## HB3O5 (space group P21)
DFT (r2SCAN) results
net magnetic moment μ: 0.00 μ_B/atom

## Ti3Si (space group I-4)
DFT (r2SCAN) results
net magnetic moment μ: 0.00 μ_B/atom

## MoNbAlO7 (space group P213)
HSE06+D3 results
net magnetic moment μ: 0.00 μ_B/atom

## CuNiSc2 (space group Amm2)
DFT (r2SCAN) results
net magnetic moment μ: 0.00 μ_B/atom

## MoB2O6 (space group P1)
DFT (r2SCAN) results
net magnetic moment μ: 0.00 μ_B/atom

## Ir2Sc6B (space group P4/mmm)
DFT (r2SCAN) results
remark: the magnetic order is undecided
net magnetic moment μ: 0.20 μ_B/atom

## GeSiN2S (space group Pca21)
r²SCAN+rVV10 results
net magnetic moment μ: 0.00 μ_B/atom

## Rh2Ru2Cr (space group R-3m)
DFT (r2SCAN) results
net magnetic moment μ: 0.00 μ_B/atom

## NiGe2O5 (space group P-1)
hybrid DFT (HSE06) results
remark: the magnetic order is undecided
net magnetic moment μ: 0.00 μ_B/atom

## Cd2Cu2O5 (space group C2/c)
DFT (r2SCAN) results
net magnetic moment μ: 0.00 μ_B/atom

## Cu3TiP2 (space group P2/m)
r²SCAN+rVV10 results
net magnetic moment μ: 0.00 μ_B/atom

## CaAl4As4S (space group P3m1)
DFT (r2SCAN) results
net magnetic moment μ: 0.00 μ_B/atom

## FeKO2 (space group Cc)
DFT (r2SCAN) results
net magnetic moment μ: 0.00 μ_B/atom

## YCa2P (space group P4/nmm)
DFT (r2SCAN) results
net magnetic moment μ: 0.02 μ_B/atom

## Ta3V (space group Pnnm)
DFT (r2SCAN) results
remark: the magnetic order is undecided
net magnetic moment μ: 0.00 μ_B/atom

## AlMn3MoAs4 (space group Cm)
r²SCAN+rVV10 results
remark: the magnetic order is undecided
net magnetic moment μ: 0.00 μ_B/atom

## Nb2LiO4 (space group Pnnm)
DFT (r2SCAN) results
remark: the magnetic order is undecided
net magnetic moment μ: 0.03 μ_B/atom

## MgZrS3 (space group R-3)
DFT (r2SCAN) results
net magnetic moment μ: 0.00 μ_B/atom

## Ti3VN5 (space group Cm)
DFT (r2SCAN) results
net magnetic moment μ: 0.00 μ_B/atom

## rock-salt SnS
r²SCAN+rVV10 results
net magnetic moment μ: 0.00 μ_B/atom

## tetragonal Mn2B (space group I4/mcm)
DFT (r2SCAN) results
net magnetic moment μ: 0.02 μ_B/atom

## KrF2 (space group P21/c)
r²SCAN+rVV10 results
net magnetic moment μ: 0.00 μ_B/atom

## Rh2SiSe5 (space group C2/m)
r²SCAN+rVV10 results
net magnetic moment μ: 0.00 μ_B/atom

## Mn3CoP3 (space group Cmcm)
r²SCAN+rVV10 results
net magnetic moment μ: 0.00 μ_B/atom